First-principles data

* orthorhombic Sc4TiO8 in Amm2: DFT-r2SCAN magnetic moment 0.00 μB/atom
* Be2GeB2O7 in Imm2: DFT-r2SCAN magnetic moment 0.00 μB/atom
* trigonal CaGa2Si2As2 in P-3m1: r2SCAN+rVV10 magnetic moment 0.00 μB/atom
* Fe3Al4Ti9N16 in P3m1: DFT-r2SCAN magnetic moment 0.00 μB/atom
* Cs8KYZr3As8 in C2: DFT-r2SCAN magnetic moment 0.00 μB/atom
* trigonal Sc4Os6AlSi in P-3m1: DFT-r2SCAN (remark: the magnetic order is undecided) magnetic moment 0.21 μB/atom
* Ga2GeTe in I-42d: r2SCANh magnetic moment 0.00 μB/atom
* trigonal MgHfV2N4 in P-3m1: DFT-r2SCAN magnetic moment 0.00 μB/atom
* monoclinic Pb2Y3SbTe8 in C2/m: r2SCAN+rVV10 magnetic moment 0.00 μB/atom
* orthorhombic GaPa3N6 in Cmc21: r2SCANh magnetic moment 0.00 μB/atom
* pyrite-type GeO2: DFT-r2SCAN magnetic moment 0.00 μB/atom
* orthorhombic SrPdO3 in Pnma: r2SCAN+rVV10 magnetic moment 0.00 μB/atom
* SrCa3Al2Si6 in P-3m1: DFT-r2SCAN magnetic moment 0.00 μB/atom
* orthorhombic LaRuIrB2 in F222: DFT-r2SCAN magnetic moment 0.00 μB/atom
* orthorhombic MgSeO4 in Imma: HSEsol magnetic moment 0.00 μB/atom
* trigonal Mn2Ge in P-3m1: DFT-r2SCAN magnetic moment 0.00 μB/atom
* cubic PaOs2 in Fd-3m: DFT-r2SCAN magnetic moment 0.00 μB/atom
* orthorhombic CaRu2H6 in Pnma: DFT-HSE06 magnetic moment 0.00 μB/atom
* tetragonal Tl2MgF4 in I4/mmm: rev-vdW-DF2 magnetic moment 0.00 μB/atom
* rhombohedral YScZr2N4 in R-3m: DFT-r2SCAN magnetic moment 0.00 μB/atom
* RhPdAl2 in Fm-3m: DFT-r2SCAN magnetic moment 0.00 μB/atom
* MgZnTiGeN4 in I-4: DFT-r2SCAN magnetic moment 0.00 μB/atom
* hexagonal BiTa3S6 in P6322: DFT-r2SCAN magnetic moment 0.00 μB/atom
* monoclinic ZrNb2WO4(AsO4)4 in Pm: r2SCAN+rVV10 magnetic moment 0.00 μB/atom
* orthorhombic RhH3 in Immm: r2SCAN+rVV10 magnetic moment 0.00 μB/atom
* Na2PO3 in C2/m: r2SCAN+rVV10 magnetic moment 0.00 μB/atom
* rhombohedral Ir4Cu in R-3m: DFT-r2SCAN magnetic moment 0.00 μB/atom
* orthorhombic Th(CN2)2 in Fddd: r2SCAN+rVV10 magnetic moment 0.00 μB/atom
* rhombohedral ordered Hf0.5Zr0.5As in R-3m: DFT-r2SCAN magnetic moment 0.00 μB/atom
* hexagonal Sc3O2S2 in P-6m2: DFT-r2SCAN magnetic moment 0.00 μB/atom
* tetragonal ordered Mg0.5Zn0.5O in P4/nmm: DFT-r2SCAN magnetic moment 0.00 μB/atom
* Na4Bi3 in Pmmm: vdW-DF3-opt2 magnetic moment 0.00 μB/atom